crystal, symmetry, functional, result
Rb3Mn2Br2Cl5, I4/mmm, r2SCAN+U+rVV10, nearest-neighbour bond length d(Mn–Cl) 2.52 angstrom; nearest-neighbour bond length d(Mn–Br) 2.66 angstrom; nearest-neighbour bond length d(Rb–Br) 3.41 angstrom; nearest-neighbour bond length d(Rb–Cl) 3.41 angstrom
NpAgSb2, P4/nmm, r2SCAN, nearest-neighbour bond length d(Ag–Sb) 2.89 angstrom; NN Sb–Sb separation 3.07 angstrom; nearest-neighbour bond length d(Np–Sb) 3.22 angstrom
SrFeF6, P-1, r2SCAN+U, nearest-neighbour bond length d(Fe–F) 1.76 angstrom; nearest-neighbour bond length d(Sr–F) 2.56 angstrom
HfScSi2, Amm2, r2SCAN, NN Si–Si separation 2.45 angstrom; nearest-neighbour bond length d(Sc–Si) 2.71 angstrom; nearest-neighbour bond length d(Hf–Si) 2.72 angstrom